Computed values

crystal & case & method & remark & result \\
\hline
melt-quenched amorphous ITZO (Zn:In:Sn = 51:40:9) & - & r2SCAN with HSE06's shift & a learned potential made the glass & n(633 nm) 2.124 \\
melt-quenched amorphous In2O3 & vanadium-for-indium substitution, site average & HSE & this method failed its lab check; a learned potential made the glass; often metastable & (0/+) defect level above the top of the valence band 2.71 eV; (0/+) defect level below the bottom of the conduction band -0.59 eV \\
amorphous Si95B5 oxide & - & r2SCAN+rVV10 & a learned potential made the glass & mass density (ρ) 2.24 g cm⁻³ \\
melt-quenched amorphous Si32.4Mg5.3O46.7N15.6 & - & r2SCAN+rVV10 & a learned potential made the glass & mean Born effective charge (BEC) on magnesium atoms 2.08 e; mean Born effective charge (BEC) on nitrogen atoms -2.09 e; mean Born effective charge (BEC) on oxygen atoms -1.76 e; mean Born effective charge (BEC) on silicon atoms 3.20 e \\
amorphous Si29As27Ge9Se35 & - & r2SCAN+rVV10 & a learned potential made the glass & specific heat capacity in the harmonic approximation at 100 K 0.225 J/g·K; specific heat capacity in the harmonic approximation at 150 K 0.285 J/g·K; specific heat capacity in the harmonic approximation at 200 K 0.322 J/g·K; specific heat capacity in the harmonic approximation at 250 K 0.345 J/g·K; specific heat capacity in the harmonic approximation at 300 K 0.359 J/g·K; specific heat capacity in the harmonic approximation at 400 K 0.375 J/g·K \\
melt-quenched amorphous Sn-In-W-Zn-O (cation ratio Sn:In:W:Zn = 68:18:8:6) & - & r2SCAN+rVV10 & a learned potential made the glass & mass density (ρ) 6.66 g cm⁻³ \\
melt-quenched amorphous Sn-Zn-W-O (cation ratio Sn:Zn:W = 53:31:16) & - & r2SCAN+rVV10 & a learned potential made the glass & mass density (ρ) 6.348 g cm⁻³; E-modulus 93.845 GPa; mean coordination of the cations 5.297; average bond length d_avg 2.014 angstrom; formation energy relative to the pure elements -1.811 eV per atom \\
amorphous Si63Y24La13 oxynitride with 38% N & - & r²SCAN & a learned potential made the glass & energy of formation (E_form) -2.488 eV per atom \\